bare Ru(0001) versus amorphous SiO2 with 4.1 OH per nm², initial uptake of tetrakis(dimethylamido)titanium with no inhibitor, precursor at 10 Pa by transition-state theory on r2SCAN+rVV10 (no better than guessing on published processes) (remark: this method missed its lab check on sticking probabilities; first steps on ideal surfaces, not a film's selectivity; one patch of a glass that a learned potential made; the slab has a lower form; this approach missed its lab check on selectivity; uptake on Ru(0001) may be too high; uptake on SiO2 may be too high) -> log10 uptake rate on Ru(0001) minus log10 uptake rate on SiO2 at 150 °C 0.0, log10 uptake rate on Ru(0001) minus log10 uptake rate on SiO2 at 250 °C 0.0, log10 uptake rate on Ru(0001) minus log10 uptake rate on SiO2 at 350 °C 0.6